PrNdW2N6 in #146; r²SCANh (remark: without LO-TO splitting); highest Γ-point phonon frequency: 1008 cm⁻¹
K2Li2Ba4Ag4Po3Te9 in #25; r²SCAN+rVV10; E_hull (compound itself excluded from the hull): 0 meV per atom; electronic DOS g(EF): 0.11 per eV per atom
TlPbZrTaO6 in #160; DFT-r2SCAN; magnetic moment: 0.00 Bohr magnetons per atom
Na2CdGeO4 in #31; a calculation of effective masses (r²SCAN on HSE06's structure, without spin-orbit coupling); electron effective mass for density of states calculations: 0.36 m0; valence-band DOS effective mass: 7.58 m0; ⟨mh*⟩: 5.42 m0; minimum energy separation to the next conduction band for states near the CBM: 2.70 eV; lightest principal electron mass: 0.32 m0; heaviest principal electron mass: 0.41 m0
Sr2BiF2 in #139; r²SCAN+rVV10, from the optical spectrum; Drude plasma frequency: 4.40 eV
chalcopyrite silver thiogallate in #122; r²SCANh; calculated smallest direct gap: 2.26 eV; calculated Eg^SOC: 2.25 eV; ρ: 4.67 g cm⁻³; E_hull (compound itself excluded from the hull): -77 meV per atom [lab value: band gap = 2.73 eV (chalcopyrite, 300 K), band gap = 2.64 eV (300 K, direct, absorption), density = 4.58 g/cm³]
HgNiO2 in R-3m; r²SCAN+U; largest local moment: 1.69 Bohr magnetons; saturation magnetic polarisation Js: 0.00 T; FM stabilisation energy against the most favourable competing order: -14 meV per magnetic atom
Ag2HgTeI2 in Cmc21, temperature: 300; Boltzmann equation in PET-MAD, on a structure that the potential relaxed and DFT didn't; mean ratio of phonon linewidth to phonon frequency at 300 K from the Boltzmann equation with MLIP force constants: 11.98 %
molybdenum dinitride in #194; DFT-r2SCAN; volume per atom: 9.4 Å³/atom
arsenic(III) sulfide in #166; r²SCAN+rVV10; magnetic moment: 0.00 Bohr magnetons per atom
Zn2SeS in P-4m2, temperature: 300; Boltzmann equation in PET-MAD, on a structure that the potential relaxed and DFT didn't; proportion of lattice thermal conductivity due to interband phonon tunnelling at 300 K (Boltzmann transport, machine-learned interatomic potential): 0.00 %; τ_4ph⁻¹/τ_tot⁻¹ for heat-carrying phonons at T = 300 K (machine-learned potential, Boltzmann equation): 13.0 %; phonon mean free path at 50% cumulative lattice thermal conductivity at 300 K (BTE, machine-learning potential): 318.6 nm; lattice contribution to the a-axis thermal conductivity at 300 K (MLFF + BTE): 20.62 W m⁻¹ K⁻¹; phononic thermal conductivity κph parallel to the crystallographic b axis at 300 K from the BTE with a machine learning potential (MLP): 20.62 W m⁻¹ K⁻¹; κL along c at 300 K (MLIP-BTE): 18.88 W m⁻¹ K⁻¹
Rb3NbO4 in #62, spin-paired calculation; r²SCAN+U; calculated band gap: 4.41 eV
BeFeF4 in #63; DFT-HSE06; calculated smallest direct gap: 4.32 eV
NiV2O6 in C2/c; Boltzmann equation in r²SCAN+U; relative contribution of phonon coherences to the lattice thermal conductivity at 300 K (BTE, r2SCAN+U): 14.81 %; mean relative phonon linewidth at 300 K (BTE, r2SCAN+U): 2.99 %
SmRhBi in #62; DFT-r2SCAN; ρ: 11.05 g cm⁻³; E_hull (compound itself excluded from the hull): 5 meV per atom; electronic DOS g(EF): 0.55 per eV per atom
MnSi3P5 in P1; DFT-r2SCAN; heat of formation: -0.19 eV/atom